Q: What does TPSS give for LaSc (space group Pmma) (remark: doubtful: it includes the strain energy of another functional's geometry)?
A: The enthalpy of mixing ΔH_mix with respect to pure P63/mmc scandium and P63/mmc lanthanum is 42.92 meV/atom.